Q: What does HSE give for CoNi4 (I4/m)?
A: The DOS near E_F (about ±0.4 eV) is 0.347 states/eV per atom, the spin polarisation near the Fermi level is -43.44 % and the largest single-site spin moment (m_max) is 2.204 Bohr magnetons.

Task: estimate the HSE result for a (10-10)-oriented slab of LaScPd2Ga2 (around 12 angstroms thick, outermost gallium swapped out for aluminum).
Answer: work function φ 4.4 eV

Q: What does GGA-PBEsol give for In2PSb (I-42d)?
A: The formation enthalpy is -0.1 eV per atom.

Q: What does HSE12 give for Sr2Rh5Zn5 (Pmmm)?
A: The DOS near E_F (about ±0.4 eV) is 0.312 states/eV per atom.

Q: What does GGA-PBEsol give for Ti3Ru2Pt (101) (P4/mmm) (11.7 Å thick film)?
A: The calculated band gap E_g is 0.0 eV.

Q: What does rev-vdW-DF2 give for VSe2N3Cl2 (P-1)?
A: The volume per atom is 19 Å3/atom.

Q: What does HISS give for Heusler YCu2In (110) (6.9 Å thick film)?
A: The work function φ is 3.7 eV.

Q: What does SCAN give for neutral interstitial Y (Y_i) in YMn4Si2 (Cmmm) (28-atom supercell, elemental reference states) (remark: doubtful: it includes the strain energy of another functional's geometry)?
A: The E_form is 6.9 eV.